Calculated properties

Task: estimate the r²SCAN+SOC result for SrPt<sub>2</sub>InSb (No. 11).
Answer: electronic DOS in a window of about ±0.2 eV centered on the Fermi energy 0.496 states/eV per atom

Q: What does r²SCAN give for Rh2ZnIn2 (P4/mbm)?
A: The electronic DOS in a window of about ±0.2 eV centered on the Fermi energy is 0.387 states/eV per atom.

Task: estimate the optB88-vdW result for the HfNbMnCo (110) surface (No. 216) (thickness t = 4.3 Å).
Answer: electronic DOS in a window of about ±0.2 eV centered on the Fermi energy 1.157 states/eV per atom, spin polarisation near the Fermi level -25.74 % and maximum site-projected spin moment 1.991 μ_B

Task: estimate the r²SCAN result for the SrPdSi (001) surface (No. 198) (thickness t = 13.0 Å).
Answer: electronic DOS in a window of about ±0.2 eV centered on the Fermi energy 0.473 states/eV per atom

Task: estimate the HSE06 result for the NbSiC<sub>2</sub> (100) surface (No. 31) (thickness t = 7.9 Å).
Answer: electronic DOS in a window of about ±0.2 eV centered on the Fermi energy 0.223 states/eV per atom

Task: estimate the PBEsol result for the In<sub>2</sub>Sn (001) surface (No. 12) (thickness t = 13.0 Å).
Answer: electronic DOS in a window of about ±0.2 eV centered on the Fermi energy 0.466 states/eV per atom

Task: estimate the HSE06 result for the RhPdO<sub>2</sub> (10-10) surface (No. 166) (thickness t = 3.5 Å).
Answer: electronic DOS in a window of about ±0.2 eV centered on the Fermi energy 0.573 states/eV per atom

Task: estimate the LDA result for the MgHfSb (001) surface (No. 129) (thickness t = 7.3 Å) (remark: doubtful).
Answer: electronic DOS in a window of about ±0.2 eV centered on the Fermi energy 0.331 states/eV per atom

Q: What does LDA give for the ScRu<sub>2</sub>Bi (110) surface (No. 225) (thickness t = 6.8 Å)?
A: The electronic DOS in a window of about ±0.2 eV centered on the Fermi energy is 0.987 states/eV per atom.

Q: What does SOGGA give for a (110)-oriented film of TaPt (approximately 9 Å in thickness, {11-22}-oriented in the parent hexagonal frame, copper in place of the outermost platinum)?
A: The electronic DOS in a window of about ±0.2 eV centered on the Fermi energy is 0.763 states/eV per atom.

Task: estimate the HSE06 result for the Au<sub>3</sub>Cu<sub>2</sub>Zn<sub>3</sub> (10-10) surface (No. 189) (thickness t = 6.0 Å) (remark: doubtful).
Answer: electronic DOS in a window of about ±0.2 eV centered on the Fermi energy 0.281 states/eV per atom

Q: What does HSE12s give for the ordered In<sub>0.8</sub>Ga<sub>0.2</sub>Te (010) surface (No. 71) (thickness t = 9.2 Å) (remark: doubtful)?
A: The electronic DOS in a window of about ±0.2 eV centered on the Fermi energy is 0.277 states/eV per atom.

Q: What does PBEsol give for the YZrB<sub>4</sub> (11-20) surface (No. 191) (thickness t = 6.4 Å)?
A: The electronic DOS in a window of about ±0.2 eV centered on the Fermi energy is 0.556 states/eV per atom.

Q: What does vdW-DF2 give for the TiMoSi (001) surface (No. 62) (thickness t = 16.1 Å)?
A: The electronic DOS in a window of about ±0.2 eV centered on the Fermi energy is 0.642 states/eV per atom.

Task: estimate the PBEsol result for Nb<sub>2</sub>Ir<sub>2</sub>In (No. 127).
Answer: electronic DOS in a window of about ±0.2 eV centered on the Fermi energy 0.522 states/eV per atom

Task: estimate the HSE06 result for a (0001)-oriented film of TaRh<sub>3</sub> (thickness t ≈ 11 Å).
Answer: electronic DOS in a window of about ±0.2 eV centered on the Fermi energy 0.696 states/eV per atom

Task: estimate the WC result for the (10-10) surface of YAgSn (P63mc) (12.1 Å film).
Answer: electronic DOS in a window of about ±0.2 eV centered on the Fermi energy 0.473 states/eV per atom

Q: What does HSE06 give for a (0001)-oriented film of VSn<sub>2</sub> (thickness t ≈ 7 Å)?
A: The electronic DOS in a window of about ±0.2 eV centered on the Fermi energy is 0.393 states/eV per atom, the spin polarisation near the Fermi level is -38.27 % and the maximum site-projected spin moment is 2.739 μ_B.

Q: What does r²SCAN+SOC give for the (110) surface of AgInSn2 (P4/mmm) (11.7 Å film)?
A: The electronic DOS in a window of about ±0.2 eV centered on the Fermi energy is 0.425 states/eV per atom.

Q: What does r²SCAN give for the (100) surface of Zr2CoNi (P21/m) (9.8 Å film)?
A: The electronic DOS in a window of about ±0.2 eV centered on the Fermi energy is 0.860 states/eV per atom.

Task: estimate the LDA result for a 2D form of TaMoSe<sub>4</sub> (No. 6) (2-layer stack).
Answer: electronic DOS in a window of about ±0.2 eV centered on the Fermi energy 0.570 states/eV per atom

Q: What does LDA give for the Sc<sub>2</sub>IrPt (110) surface (No. 123) (thickness t = 9.1 Å) (remark: doubtful)?
A: The electronic DOS in a window of about ±0.2 eV centered on the Fermi energy is 0.611 states/eV per atom.

Q: What does SCAN+rVV10 give for the RuPdP (110) surface (No. 216) (thickness t = 3.9 Å)?
A: The electronic DOS in a window of about ±0.2 eV centered on the Fermi energy is 1.023 states/eV per atom.

Q: What does r²SCAN+SOC give for the Mg<sub>3</sub>Ga<sub>2</sub>Al (010) surface (No. 72) (thickness t = 7.1 Å)?
A: The electronic DOS in a window of about ±0.2 eV centered on the Fermi energy is 0.397 states/eV per atom.